Calculated properties

Al6 Ba6 Ca2 O18 Sr1 (R-3m) by r2SCAN -> net spin moment 0.00 Bohr magnetons per atom
As3 B4 Si1 (P-43m) by r2SCAN -> net spin moment 0.00 Bohr magnetons per atom
ordered Sn0.75Ge0.25Te (R3m) by r2SCAN+rVV10 -> net spin moment 0.00 Bohr magnetons per atom
As2 Au1 Pt9 Se6 (P1) by PBEsol -> net spin moment 0.00 Bohr magnetons per atom
Hf5N2 (C2/c) by r2SCAN -> net spin moment 0.00 Bohr magnetons per atom
Cu4 Ge4 Li7 Mg1 (P-43m) by r2SCAN+rVV10 -> net spin moment 0.00 Bohr magnetons per atom
Ba1 Mn2 O3 (Immm) by r2SCAN+U -> net spin moment 0.00 Bohr magnetons per atom
Al1 Ge1 Lu1 O5 (Pbam) by r2SCAN -> net spin moment 0.00 Bohr magnetons per atom